## α-cristobalite SiO2(101) with 4.9 single silanols per nm², band of the skeletal bend at CH bonded to two C and O (mixed with the skeletal bend at Hf bonded to five O; the lower in wavenumber of 2 such; one mode per cell) at the reacting site after the step O-H* + Hf(OiPr)4 → O-Hf(OiPr)3* + iPrOH, 1.6 nm² cell
GGA-PBEsol results
remark: such values missed their lab check in r2SCAN+rVV10; another conformer than in r2SCAN+rVV10; the product may have lower forms
harmonic wavenumber: 312 cm-1